Simulation summary

crystal	system	functional	remark	result
densified a-SiO2	one Kr atom	r²SCAN on r²SCAN+rVV10 geometries	not checked against measurements; the glass is a bond-switching model	gas permeation barrier, taken as the maximum insertion energy along the easiest path through the glass with respect to the free gas (median of 5 supercells) 3.42 eV; overall diffusion barrier along the optimal minimum-energy path (MEP) through the glass, referenced to the lowest-energy site (5-cell median) 2.86 eV
low-k organosilicate glass (SiCOH) with a 2:3 CH3:Si ratio (Si27C18O45H54 supercell)	one NH3 molecule	r²SCAN on r²SCAN+rVV10 geometries	not checked against measurements; the glass is a bond-switching model; in some cells a lower path may be missing, or what the saddle joins is unconfirmed, or the barrier is only a lower bound for its path, or the top is approximate, as no saddle converged	gas permeation barrier, taken as the maximum insertion energy along the easiest path through the glass with respect to the free gas (median of 5 supercells) 0.13 eV; overall diffusion barrier along the optimal minimum-energy path (MEP) through the glass, referenced to the lowest-energy site (5-cell median) 0.34 eV
hydrogenated a-C containing 36 atom % H (C96H54 supercell)	one CO2 molecule	r²SCAN+rVV10	not checked against measurements; the glass is a bond-switching model; for the intact gas, which may also react with the glass	gas permeation barrier, taken as the maximum insertion energy along the easiest path through the glass with respect to the free gas (median of 5 supercells) 1.83 eV; median ZPE-corrected permeation barrier over 5 cells, from the free gas to the highest point of the easiest path through the amorphous network 1.88 eV; overall diffusion barrier along the optimal minimum-energy path (MEP) through the glass, referenced to the lowest-energy site (5-cell median) 1.90 eV; zero-point-corrected migration barrier (maximum along the most favorable pathway through the glass, referenced to the deepest site, median of 5 simulation cells) 1.90 eV
amorphous SiOCN with 11% H (modelled as Si40O40N18C10H14)	one NO molecule, at one cell's bottleneck, centred 1.88 Å from the nearest atom of the undisturbed glass, closest contact N to H 2.02 Å	r²SCAN+rVV10	not checked against measurements; the glass is a bond-switching model; the search can miss sites where the gas takes an electron or reacts; the gas only turns or shifts at the saddle	gas permeation barrier, taken as the maximum insertion energy along the easiest path through the glass with respect to the free gas -0.02 eV; overall diffusion barrier along the optimal minimum-energy path (MEP) through the glass, referenced to the lowest-energy site 0.35 eV; ZPE correction to the activation energy of permeation 0.04 eV